Relaxed structures from a DFT study of In at the (10-13)[1-210] symmetric tilt grain boundary in hcp Ru

They can include metastable forms and reference structures, such as a clean host or a free molecule. Learned potentials proposed many of the starting structures, and made any amorphous part.

A periodic cell (InRu131), relaxed in r2SCAN with the first 18 atoms held:
132
Lattice="8.1123 0 0 4.0562 8.2173 0 0 0 26.9493" pbc="T T T"
Ru 2.028 3.546 0
Ru 4.732 3.546 0
Ru 7.436 3.546 0
Ru 4.732 7.315 0
Ru 7.436 7.315 0
Ru 10.14 7.315 0
Ru 2.028 1.068 1.256
Ru 4.732 1.068 1.256
Ru 7.436 1.068 1.256
Ru 3.38 5.482 1.331
Ru 6.084 5.482 1.331
Ru 8.788 5.482 1.331
Ru 3.38 5.482 25.618
Ru 6.084 5.482 25.618
Ru 8.788 5.482 25.618
Ru 2.028 1.068 25.694
Ru 4.732 1.068 25.694
Ru 7.436 1.068 25.694
Ru 3.378 3.076 2.321
Ru 6.082 3.079 2.318
Ru 8.786 3.08 2.318
Ru 4.732 7.536 2.613
Ru 7.436 7.536 2.614
Ru 10.14 7.536 2.613
Ru 4.732 5.096 3.568
Ru 7.435 5.097 3.569
Ru 10.138 5.096 3.568
Ru 2.028 1.342 3.832
Ru 4.732 1.342 3.831
Ru 7.437 1.339 3.836
Ru 6.083 7.102 4.809
Ru 8.787 7.103 4.808
Ru 11.491 7.104 4.806
Ru 3.38 3.337 4.988
Ru 6.085 3.336 4.99
Ru 8.788 3.335 4.99
Ru 0.677 0.892 6.021
Ru 3.379 0.883 6.026
Ru 6.082 0.892 6.02
Ru 4.73 5.328 6.21
Ru 7.437 5.324 6.221
Ru 10.143 5.328 6.211
Ru 2.027 2.89 7.232
Ru 4.732 2.889 7.232
Ru 7.436 2.886 7.237
Ru 6.085 7.325 7.431
Ru 8.79 7.325 7.43
Ru 11.494 7.325 7.426
Ru 6.079 4.876 8.444
Ru 8.792 4.876 8.444
Ru 3.38 4.883 8.453
Ru 0.675 1.113 8.643
Ru 3.381 1.109 8.644
Ru 6.087 1.113 8.643
Ru 4.725 6.881 9.615
Ru 7.436 6.873 9.623
Ru 10.147 6.881 9.615
Ru 2.03 3.122 9.877
Ru 4.732 3.121 9.876
Ru 7.437 3.107 9.891
Ru 2.016 0.701 10.846
Ru 4.745 0.7 10.846
Ru 7.437 0.664 10.858
Ru 6.068 5.152 11.062
Ru 8.807 5.151 11.063
Ru 3.382 5.124 11.152
Ru 3.38 2.721 12.128
Ru 6.071 2.683 12.103
Ru 8.8 2.683 12.104
Ru 4.744 7.133 12.216
Ru 10.131 7.132 12.216
Ru 7.437 7.2 12.172
Ru 2.029 0.87 13.475
Ru 4.735 0.869 13.475
Ru 7.436 0.893 13.474
Ru 4.645 4.664 13.476
In 7.435 4.742 13.475
Ru 10.223 4.662 13.475
Ru 4.743 7.133 14.734
Ru 10.13 7.133 14.734
Ru 3.381 2.719 14.823
Ru 6.072 2.683 14.847
Ru 8.801 2.682 14.846
Ru 7.436 7.201 14.778
Ru 3.381 5.124 15.799
Ru 6.067 5.153 15.887
Ru 8.807 5.151 15.887
Ru 2.015 0.7 16.104
Ru 4.745 0.7 16.105
Ru 7.437 0.665 16.091
Ru 2.029 3.122 17.073
Ru 4.731 3.121 17.073
Ru 7.437 3.106 17.059
Ru 4.725 6.879 17.334
Ru 7.436 6.872 17.326
Ru 10.147 6.88 17.334
Ru 0.674 1.113 18.307
Ru 3.381 1.109 18.306
Ru 6.087 1.113 18.307
Ru 3.38 4.881 18.496
Ru 6.079 4.875 18.506
Ru 8.792 4.875 18.507
Ru 6.084 7.325 19.519
Ru 8.79 7.325 19.518
Ru 11.493 7.325 19.524
Ru 2.027 2.888 19.718
Ru 4.733 2.888 19.718
Ru 7.436 2.886 19.713
Ru 4.73 5.328 20.739
Ru 7.436 5.324 20.729
Ru 10.142 5.328 20.739
Ru 0.677 0.891 20.93
Ru 3.379 0.882 20.924
Ru 6.082 0.892 20.931
Ru 3.38 3.337 21.961
Ru 6.085 3.336 21.959
Ru 8.789 3.336 21.959
Ru 6.084 7.102 22.142
Ru 8.788 7.102 22.142
Ru 11.492 7.103 22.144
Ru 2.028 1.343 23.118
Ru 4.732 1.343 23.119
Ru 7.437 1.341 23.114
Ru 4.733 5.097 23.382
Ru 7.436 5.096 23.381
Ru 10.139 5.096 23.382
Ru 4.732 7.537 24.336
Ru 7.436 7.536 24.336
Ru 10.14 7.537 24.336
Ru 3.378 3.077 24.628
Ru 6.083 3.079 24.632
Ru 8.787 3.079 24.632

A periodic cell (InRu131), relaxed in r2SCAN with the first 18 atoms held:
132
Lattice="8.1123 0 0 4.0562 8.2173 0 0 0 26.9493" pbc="T T T"
Ru 2.028 3.546 0
Ru 4.732 3.546 0
Ru 7.436 3.546 0
Ru 4.732 7.315 0
Ru 7.436 7.315 0
Ru 10.14 7.315 0
Ru 2.028 1.068 1.256
Ru 4.732 1.068 1.256
Ru 7.436 1.068 1.256
Ru 3.38 5.482 1.331
Ru 6.084 5.482 1.331
Ru 8.788 5.482 1.331
Ru 3.38 5.482 25.618
Ru 6.084 5.482 25.618
Ru 8.788 5.482 25.618
Ru 2.028 1.068 25.694
Ru 4.732 1.068 25.694
Ru 7.436 1.068 25.694
Ru 3.378 3.082 2.318
Ru 6.081 3.079 2.32
Ru 8.787 3.079 2.319
Ru 4.731 7.539 2.614
Ru 7.436 7.538 2.614
Ru 10.141 7.539 2.614
Ru 4.73 5.099 3.565
Ru 7.435 5.098 3.569
Ru 10.141 5.099 3.565
Ru 2.028 1.346 3.833
Ru 4.732 1.345 3.833
Ru 7.436 1.342 3.836
Ru 6.082 7.102 4.808
Ru 8.788 7.102 4.808
Ru 11.491 7.102 4.813
Ru 3.38 3.327 5.006
Ru 6.084 3.339 4.989
Ru 8.789 3.339 4.989
Ru 0.674 0.887 6.029
Ru 3.379 0.887 6.03
Ru 6.084 0.888 6.029
Ru 4.732 5.33 6.215
Ru 7.437 5.329 6.218
Ru 10.141 5.33 6.215
Ru 2.029 2.893 7.235
Ru 4.731 2.893 7.235
Ru 7.437 2.892 7.233
Ru 6.079 7.325 7.418
Ru 8.797 7.325 7.419
Ru 11.493 7.32 7.444
Ru 3.38 4.881 8.467
Ru 6.082 4.885 8.454
Ru 8.789 4.885 8.455
Ru 0.677 1.117 8.633
Ru 6.086 1.115 8.633
Ru 3.381 1.114 8.655
Ru 4.741 6.885 9.63
Ru 7.436 6.896 9.594
Ru 10.131 6.885 9.631
Ru 2.019 3.134 9.879
Ru 4.744 3.134 9.879
Ru 7.437 3.13 9.901
Ru 2.006 0.724 10.817
Ru 4.756 0.723 10.816
Ru 7.436 0.698 10.83
Ru 6.041 5.073 11.103
Ru 8.835 5.073 11.103
Ru 3.382 5.124 11.153
Ru 3.38 2.705 12.146
Ru 6.083 2.717 12.15
Ru 8.789 2.717 12.149
Ru 4.651 7.139 12.211
Ru 10.226 7.137 12.213
In 7.438 7.063 12.281
Ru 1.996 0.93 13.521
Ru 4.765 0.93 13.521
Ru 7.437 0.876 13.472
Ru 7.434 4.613 13.542
Ru 4.733 4.67 13.481
Ru 10.134 4.67 13.481
Ru 4.751 7.139 14.732
Ru 10.121 7.14 14.732
Ru 3.379 2.733 14.808
Ru 6.079 2.721 14.816
Ru 8.794 2.721 14.816
Ru 7.437 7.134 14.858
Ru 3.382 5.128 15.809
Ru 6.085 5.121 15.814
Ru 8.79 5.121 15.813
Ru 2.017 0.683 16.113
Ru 4.743 0.683 16.113
Ru 7.436 0.666 16.104
Ru 2.032 3.117 17.07
Ru 4.729 3.117 17.069
Ru 7.437 3.107 17.056
Ru 4.728 6.875 17.326
Ru 7.436 6.869 17.349
Ru 10.145 6.875 17.326
Ru 0.676 1.112 18.306
Ru 3.38 1.116 18.31
Ru 6.085 1.112 18.306
Ru 3.379 4.878 18.489
Ru 6.084 4.873 18.488
Ru 8.786 4.873 18.488
Ru 6.081 7.319 19.52
Ru 8.793 7.32 19.52
Ru 11.493 7.323 19.517
Ru 2.028 2.885 19.714
Ru 4.732 2.885 19.714
Ru 7.436 2.889 19.718
Ru 4.731 5.326 20.732
Ru 7.436 5.326 20.731
Ru 10.14 5.325 20.731
Ru 0.674 0.89 20.928
Ru 3.379 0.887 20.927
Ru 6.084 0.89 20.929
Ru 3.381 3.334 21.959
Ru 6.084 3.334 21.957
Ru 8.789 3.334 21.957
Ru 6.083 7.098 22.137
Ru 8.788 7.098 22.137
Ru 11.491 7.099 22.137
Ru 2.027 1.338 23.115
Ru 4.732 1.339 23.115
Ru 7.436 1.34 23.116
Ru 4.732 5.094 23.379
Ru 7.436 5.096 23.38
Ru 10.139 5.094 23.379
Ru 4.732 7.536 24.335
Ru 7.436 7.536 24.334
Ru 10.14 7.536 24.336
Ru 3.378 3.079 24.631
Ru 6.082 3.08 24.631
Ru 8.786 3.079 24.631

A periodic cell (InRu131), relaxed in r2SCAN with the first 18 atoms held:
132
Lattice="8.1123 0 0 4.0562 8.2173 0 0 0 26.9493" pbc="T T T"
Ru 2.028 3.546 0
Ru 4.732 3.546 0
Ru 7.436 3.546 0
Ru 4.732 7.315 0
Ru 7.436 7.315 0
Ru 10.14 7.315 0
Ru 2.028 1.068 1.256
Ru 4.732 1.068 1.256
Ru 7.436 1.068 1.256
Ru 3.38 5.482 1.331
Ru 6.084 5.482 1.331
Ru 8.788 5.482 1.331
Ru 3.38 5.482 25.618
Ru 6.084 5.482 25.618
Ru 8.788 5.482 25.618
Ru 2.028 1.068 25.694
Ru 4.732 1.068 25.694
Ru 7.436 1.068 25.694
Ru 3.379 3.083 2.313
Ru 6.082 3.083 2.313
Ru 8.787 3.08 2.319
Ru 4.732 7.539 2.616
Ru 7.437 7.541 2.612
Ru 10.14 7.541 2.613
Ru 4.731 5.099 3.571
Ru 7.434 5.099 3.567
Ru 10.142 5.099 3.567
Ru 2.03 1.347 3.831
Ru 4.732 1.334 3.843
Ru 7.436 1.346 3.831
Ru 6.083 7.103 4.816
Ru 8.787 7.104 4.813
Ru 11.492 7.103 4.815
Ru 3.382 3.339 4.989
Ru 6.083 3.339 4.988
Ru 8.789 3.34 4.99
Ru 0.676 0.898 6.021
Ru 3.382 0.896 6.026
Ru 6.082 0.896 6.026
Ru 4.733 5.331 6.225
Ru 7.429 5.333 6.205
Ru 10.149 5.333 6.206
Ru 2.031 2.899 7.231
Ru 4.733 2.895 7.242
Ru 7.435 2.899 7.231
Ru 6.078 7.332 7.423
Ru 8.789 7.324 7.438
Ru 11.501 7.331 7.424
Ru 8.789 4.903 8.395
Ru 3.378 4.889 8.467
Ru 6.087 4.89 8.467
Ru 3.371 1.138 8.647
Ru 6.097 1.138 8.647
Ru 0.678 1.127 8.652
Ru 4.733 6.882 9.62
Ru 7.417 6.923 9.587
Ru 10.161 6.923 9.588
Ru 2.056 3.087 9.877
Ru 4.734 3.126 9.904
Ru 7.411 3.086 9.877
Ru 2.027 0.688 10.857
Ru 4.733 0.676 10.857
Ru 7.439 0.687 10.857
Ru 3.447 5.128 11.163
Ru 6.023 5.129 11.162
In 8.79 5.107 11.179
Ru 8.788 2.64 12.203
Ru 3.373 2.724 12.154
Ru 6.09 2.724 12.155
Ru 4.735 7.148 12.22
Ru 7.402 7.196 12.245
Ru 10.177 7.196 12.245
Ru 2.053 0.859 13.486
Ru 4.734 0.883 13.482
Ru 7.413 0.858 13.486
Ru 4.729 4.653 13.496
Ru 7.4 4.667 13.589
Ru 10.173 4.666 13.59
Ru 4.732 7.134 14.747
Ru 3.387 2.716 14.833
Ru 6.078 2.716 14.833
Ru 8.788 2.735 14.82
Ru 7.432 7.123 14.752
Ru 10.145 7.124 14.752
Ru 3.385 5.116 15.822
Ru 6.082 5.117 15.822
Ru 8.79 5.117 15.834
Ru 2.029 0.664 16.112
Ru 4.732 0.661 16.113
Ru 7.436 0.665 16.112
Ru 2.03 3.104 17.07
Ru 4.732 3.104 17.072
Ru 7.436 3.104 17.07
Ru 4.732 6.86 17.328
Ru 7.437 6.867 17.341
Ru 10.14 6.866 17.341
Ru 0.677 1.107 18.313
Ru 3.38 1.104 18.31
Ru 6.085 1.103 18.31
Ru 3.38 4.87 18.497
Ru 6.083 4.87 18.497
Ru 8.788 4.867 18.491
Ru 6.084 7.316 19.522
Ru 8.789 7.317 19.527
Ru 11.494 7.315 19.522
Ru 2.028 2.879 19.717
Ru 4.732 2.877 19.717
Ru 7.436 2.879 19.716
Ru 4.732 5.319 20.733
Ru 7.436 5.321 20.736
Ru 10.14 5.32 20.736
Ru 0.675 0.883 20.927
Ru 3.379 0.884 20.93
Ru 6.084 0.884 20.93
Ru 3.381 3.33 21.958
Ru 6.085 3.33 21.958
Ru 8.789 3.332 21.959
Ru 6.083 7.095 22.14
Ru 8.788 7.093 22.138
Ru 11.492 7.095 22.14
Ru 2.028 1.335 23.116
Ru 4.733 1.337 23.117
Ru 7.436 1.336 23.116
Ru 4.732 5.092 23.381
Ru 7.436 5.092 23.382
Ru 10.14 5.092 23.382
Ru 4.732 7.534 24.336
Ru 7.436 7.535 24.335
Ru 10.14 7.534 24.335
Ru 3.378 3.078 24.631
Ru 6.082 3.078 24.632
Ru 8.787 3.077 24.631

A periodic cell (InRu131), relaxed in r2SCAN with the first 18 atoms held:
132
Lattice="8.1123 0 0 4.0562 8.2173 0 0 0 26.9493" pbc="T T T"
Ru 2.028 3.546 0
Ru 4.732 3.546 0
Ru 7.436 3.546 0
Ru 4.732 7.315 0
Ru 7.436 7.315 0
Ru 10.14 7.315 0
Ru 2.028 1.068 1.256
Ru 4.732 1.068 1.256
Ru 7.436 1.068 1.256
Ru 3.38 5.482 1.331
Ru 6.084 5.482 1.331
Ru 8.788 5.482 1.331
Ru 3.38 5.482 25.618
Ru 6.084 5.482 25.618
Ru 8.788 5.482 25.618
Ru 2.028 1.068 25.694
Ru 4.732 1.068 25.694
Ru 7.436 1.068 25.694
Ru 3.377 3.08 2.317
Ru 6.083 3.08 2.317
Ru 8.786 3.08 2.318
Ru 4.732 7.538 2.613
Ru 7.437 7.538 2.611
Ru 10.14 7.539 2.611
Ru 4.732 5.099 3.565
Ru 7.436 5.101 3.565
Ru 10.139 5.1 3.564
Ru 2.029 1.34 3.833
Ru 4.732 1.345 3.825
Ru 7.437 1.34 3.833
Ru 6.085 7.104 4.806
Ru 8.788 7.094 4.816
Ru 11.49 7.105 4.805
Ru 3.382 3.336 4.985
Ru 6.084 3.336 4.986
Ru 8.789 3.332 4.996
Ru 0.675 0.888 6.024
Ru 3.38 0.89 6.016
Ru 6.083 0.889 6.016
Ru 4.733 5.331 6.208
Ru 7.436 5.326 6.217
Ru 10.143 5.326 6.216
Ru 2.032 2.887 7.218
Ru 4.733 2.891 7.234
Ru 7.434 2.887 7.218
Ru 6.086 7.321 7.432
Ru 8.79 7.322 7.428
Ru 11.494 7.321 7.432
Ru 3.388 4.89 8.446
Ru 6.076 4.89 8.445
Ru 8.789 4.871 8.461
Ru 0.678 1.117 8.642
Ru 3.384 1.115 8.635
Ru 6.084 1.115 8.635
Ru 4.733 6.867 9.63
Ru 7.425 6.895 9.623
Ru 10.153 6.895 9.623
Ru 2.052 3.133 9.826
Ru 7.415 3.132 9.826
Ru 4.734 3.134 9.878
Ru 2.043 0.644 10.827
Ru 7.424 0.644 10.826
Ru 4.733 0.697 10.851
Ru 8.791 5.199 11.048
Ru 3.368 5.126 11.149
Ru 6.101 5.126 11.149
Ru 3.443 2.729 12.144
Ru 6.021 2.73 12.145
In 8.789 2.729 12.173
Ru 4.734 7.143 12.211
Ru 7.443 7.136 12.208
Ru 10.138 7.136 12.208
Ru 2.085 0.789 13.525
Ru 7.384 0.789 13.525
Ru 4.734 0.861 13.495
Ru 4.73 4.667 13.481
Ru 7.399 4.73 13.561
Ru 10.172 4.73 13.562
Ru 3.374 2.722 14.815
Ru 6.09 2.721 14.816
Ru 4.732 7.162 14.762
Ru 7.419 7.153 14.753
Ru 10.158 7.154 14.753
Ru 8.788 2.732 14.897
Ru 3.386 5.123 15.833
Ru 6.081 5.123 15.833
Ru 8.789 5.115 15.827
Ru 2.027 0.685 16.123
Ru 4.732 0.671 16.116
Ru 7.437 0.685 16.124
Ru 2.035 3.119 17.078
Ru 4.732 3.11 17.055
Ru 7.43 3.119 17.079
Ru 4.732 6.872 17.337
Ru 7.44 6.867 17.331
Ru 10.136 6.867 17.331
Ru 0.676 1.113 18.323
Ru 3.382 1.112 18.315
Ru 6.083 1.111 18.316
Ru 3.383 4.875 18.494
Ru 6.08 4.875 18.494
Ru 8.787 4.879 18.501
Ru 6.085 7.323 19.526
Ru 8.789 7.317 19.52
Ru 11.492 7.323 19.525
Ru 2.028 2.885 19.722
Ru 4.732 2.887 19.718
Ru 7.435 2.885 19.722
Ru 4.732 5.326 20.735
Ru 7.435 5.327 20.738
Ru 10.141 5.327 20.738
Ru 0.675 0.887 20.931
Ru 3.38 0.889 20.933
Ru 6.083 0.889 20.933
Ru 3.381 3.334 21.959
Ru 6.085 3.334 21.959
Ru 8.789 3.335 21.962
Ru 6.083 7.098 22.142
Ru 8.788 7.099 22.144
Ru 11.492 7.098 22.142
Ru 2.028 1.34 23.118
Ru 4.732 1.337 23.115
Ru 7.436 1.34 23.118
Ru 4.732 5.095 23.382
Ru 7.435 5.095 23.382
Ru 10.141 5.094 23.381
Ru 4.732 7.536 24.337
Ru 7.436 7.536 24.337
Ru 10.14 7.536 24.337
Ru 3.378 3.079 24.634
Ru 6.082 3.079 24.633
Ru 8.787 3.078 24.632

A periodic cell (InRu131), relaxed in r2SCAN with the first 18 atoms held:
132
Lattice="8.1123 0 0 4.0562 8.2173 0 0 0 26.9493" pbc="T T T"
Ru 2.028 3.546 0
Ru 4.732 3.546 0
Ru 7.436 3.546 0
Ru 4.732 7.315 0
Ru 7.436 7.315 0
Ru 10.14 7.315 0
Ru 2.028 1.068 1.256
Ru 4.732 1.068 1.256
Ru 7.436 1.068 1.256
Ru 3.38 5.482 1.331
Ru 6.084 5.482 1.331
Ru 8.788 5.482 1.331
Ru 3.38 5.482 25.618
Ru 6.084 5.482 25.618
Ru 8.788 5.482 25.618
Ru 2.028 1.068 25.694
Ru 4.732 1.068 25.694
Ru 7.436 1.068 25.694
Ru 3.379 3.078 2.317
Ru 6.082 3.081 2.319
Ru 8.786 3.079 2.317
Ru 4.731 7.539 2.613
Ru 7.437 7.539 2.613
Ru 10.14 7.531 2.62
Ru 4.734 5.096 3.572
Ru 7.434 5.096 3.572
Ru 10.14 5.098 3.569
Ru 2.028 1.342 3.832
Ru 4.734 1.342 3.832
Ru 7.435 1.343 3.832
Ru 6.083 7.104 4.811
Ru 8.79 7.102 4.815
Ru 11.489 7.102 4.814
Ru 3.39 3.336 4.981
Ru 6.085 3.334 5
Ru 8.779 3.336 4.98
Ru 0.674 0.893 6.018
Ru 3.381 0.893 6.018
Ru 6.084 0.89 6.032
Ru 4.74 5.328 6.209
Ru 7.429 5.329 6.209
Ru 10.14 5.322 6.231
Ru 2.029 2.897 7.164
Ru 4.731 2.892 7.241
Ru 7.438 2.892 7.241
Ru 6.085 7.332 7.444
Ru 8.777 7.344 7.44
Ru 11.506 7.343 7.44
Ru 3.405 4.931 8.412
Ru 8.762 4.933 8.412
Ru 6.084 4.883 8.462
Ru 0.65 1.075 8.634
Ru 3.408 1.076 8.634
Ru 6.085 1.118 8.667
Ru 4.728 6.874 9.645
Ru 7.439 6.874 9.645
Ru 10.14 6.871 9.639
In 2.028 3.13 9.902
Ru 4.796 3.118 9.907
Ru 7.375 3.119 9.906
Ru 2.028 0.619 10.924
Ru 4.726 0.678 10.87
Ru 7.443 0.678 10.87
Ru 6.085 5.129 11.16
Ru 3.398 5.183 11.201
Ru 8.773 5.182 11.201
Ru 3.396 2.721 12.236
Ru 6.083 2.729 12.173
Ru 8.772 2.721 12.237
Ru 4.717 7.123 12.246
Ru 7.454 7.124 12.246
Ru 10.142 7.152 12.231
Ru 2.027 0.934 13.496
Ru 4.743 0.891 13.507
Ru 7.427 0.89 13.508
Ru 4.732 4.666 13.512
Ru 7.431 4.666 13.511
Ru 10.138 4.666 13.508
Ru 3.388 2.721 14.848
Ru 6.084 2.725 14.83
Ru 8.779 2.721 14.848
Ru 4.721 7.133 14.751
Ru 7.448 7.132 14.75
Ru 10.141 7.139 14.754
Ru 3.384 5.126 15.818
Ru 6.085 5.129 15.82
Ru 8.786 5.126 15.818
Ru 2.028 0.657 16.109
Ru 4.733 0.67 16.116
Ru 7.435 0.67 16.117
Ru 2.029 3.102 17.065
Ru 4.734 3.113 17.077
Ru 7.435 3.113 17.078
Ru 4.732 6.868 17.334
Ru 7.436 6.868 17.334
Ru 10.14 6.867 17.335
Ru 0.677 1.109 18.312
Ru 3.379 1.109 18.312
Ru 6.085 1.109 18.312
Ru 3.378 4.874 18.496
Ru 6.083 4.876 18.496
Ru 8.788 4.875 18.496
Ru 6.085 7.32 19.521
Ru 8.788 7.32 19.522
Ru 11.494 7.32 19.522
Ru 2.028 2.884 19.716
Ru 4.731 2.884 19.719
Ru 7.437 2.884 19.72
Ru 4.732 5.322 20.735
Ru 7.436 5.322 20.735
Ru 10.14 5.322 20.733
Ru 0.675 0.886 20.93
Ru 3.379 0.886 20.93
Ru 6.083 0.884 20.929
Ru 3.381 3.333 21.96
Ru 6.085 3.332 21.959
Ru 8.789 3.333 21.96
Ru 6.083 7.096 22.14
Ru 8.788 7.097 22.14
Ru 11.492 7.097 22.14
Ru 2.028 1.337 23.116
Ru 4.732 1.338 23.117
Ru 7.436 1.338 23.117
Ru 4.731 5.094 23.381
Ru 7.436 5.094 23.381
Ru 10.14 5.093 23.381
Ru 4.732 7.535 24.336
Ru 7.436 7.535 24.336
Ru 10.14 7.535 24.337
Ru 3.378 3.078 24.632
Ru 6.082 3.078 24.631
Ru 8.787 3.078 24.633

A periodic cell (InRu131), relaxed in r2SCAN with the first 18 atoms held:
132
Lattice="8.1123 0 0 4.0562 8.2173 0 0 0 26.9493" pbc="T T T"
Ru 2.028 3.546 0
Ru 4.732 3.546 0
Ru 7.436 3.546 0
Ru 4.732 7.315 0
Ru 7.436 7.315 0
Ru 10.14 7.315 0
Ru 2.028 1.068 1.256
Ru 4.732 1.068 1.256
Ru 7.436 1.068 1.256
Ru 3.38 5.482 1.331
Ru 6.084 5.482 1.331
Ru 8.788 5.482 1.331
Ru 3.38 5.482 25.618
Ru 6.084 5.482 25.618
Ru 8.788 5.482 25.618
Ru 2.028 1.068 25.694
Ru 4.732 1.068 25.694
Ru 7.436 1.068 25.694
Ru 3.378 3.079 2.32
Ru 6.082 3.079 2.321
Ru 8.786 3.079 2.32
Ru 4.733 7.537 2.615
Ru 7.436 7.537 2.615
Ru 10.141 7.535 2.616
Ru 4.731 5.097 3.57
Ru 7.436 5.098 3.57
Ru 10.14 5.098 3.568
Ru 2.029 1.342 3.833
Ru 4.733 1.342 3.836
Ru 7.436 1.342 3.836
Ru 6.084 7.101 4.813
Ru 8.789 7.103 4.809
Ru 11.49 7.103 4.809
Ru 3.381 3.338 4.992
Ru 6.085 3.337 4.992
Ru 8.788 3.338 4.992
Ru 0.674 0.89 6.022
Ru 3.381 0.89 6.022
Ru 6.083 0.891 6.029
Ru 4.732 5.328 6.217
Ru 7.438 5.328 6.217
Ru 10.141 5.32 6.229
Ru 2.028 2.889 7.234
Ru 4.735 2.886 7.238
Ru 7.435 2.886 7.238
Ru 6.086 7.329 7.428
Ru 8.789 7.324 7.431
Ru 11.494 7.324 7.43
Ru 3.378 4.88 8.46
Ru 6.084 4.884 8.46
Ru 8.79 4.881 8.46
Ru 0.67 1.116 8.634
Ru 3.39 1.116 8.633
Ru 6.086 1.112 8.66
Ru 4.733 6.883 9.621
Ru 7.436 6.884 9.62
Ru 10.141 6.877 9.63
Ru 2.029 3.109 9.886
Ru 4.738 3.123 9.873
Ru 7.433 3.124 9.872
Ru 2.029 0.673 10.802
Ru 4.723 0.686 10.852
Ru 7.447 0.687 10.852
Ru 6.087 5.147 11.142
Ru 3.395 5.152 11.133
Ru 8.778 5.152 11.133
Ru 6.084 2.744 12.13
Ru 3.399 2.788 12.089
Ru 8.77 2.788 12.09
Ru 4.69 7.091 12.222
Ru 7.483 7.091 12.222
Ru 10.142 7.155 12.207
In 2.03 0.893 13.475
Ru 4.832 0.887 13.475
Ru 7.341 0.89 13.475
Ru 4.721 4.655 13.475
Ru 7.443 4.656 13.475
Ru 10.139 4.657 13.475
Ru 4.689 7.092 14.728
Ru 7.482 7.092 14.728
Ru 10.141 7.155 14.743
Ru 6.085 2.742 14.82
Ru 3.4 2.787 14.861
Ru 8.77 2.787 14.86
Ru 6.086 5.146 15.808
Ru 3.395 5.151 15.815
Ru 8.777 5.152 15.815
Ru 2.029 0.673 16.148
Ru 4.723 0.686 16.098
Ru 7.446 0.686 16.098
Ru 2.028 3.11 17.063
Ru 4.737 3.124 17.078
Ru 7.432 3.123 17.077
Ru 4.733 6.882 17.329
Ru 7.436 6.883 17.329
Ru 10.141 6.876 17.32
Ru 0.668 1.116 18.316
Ru 3.389 1.117 18.316
Ru 6.085 1.112 18.289
Ru 3.378 4.88 18.489
Ru 6.084 4.883 18.49
Ru 8.79 4.88 18.489
Ru 6.085 7.329 19.521
Ru 8.789 7.325 19.518
Ru 11.494 7.325 19.519
Ru 2.028 2.888 19.716
Ru 4.735 2.885 19.712
Ru 7.435 2.886 19.712
Ru 4.731 5.329 20.733
Ru 7.438 5.329 20.733
Ru 10.141 5.32 20.721
Ru 0.674 0.89 20.928
Ru 3.38 0.89 20.928
Ru 6.083 0.89 20.922
Ru 3.381 3.339 21.957
Ru 6.085 3.338 21.957
Ru 8.789 3.339 21.957
Ru 6.084 7.1 22.137
Ru 8.789 7.102 22.141
Ru 11.491 7.102 22.141
Ru 2.028 1.342 23.117
Ru 4.732 1.342 23.114
Ru 7.437 1.343 23.114
Ru 4.731 5.097 23.38
Ru 7.436 5.098 23.38
Ru 10.14 5.098 23.382
Ru 4.732 7.538 24.335
Ru 7.436 7.537 24.335
Ru 10.141 7.536 24.333
Ru 3.378 3.08 24.63
Ru 6.083 3.079 24.629
Ru 8.786 3.079 24.63
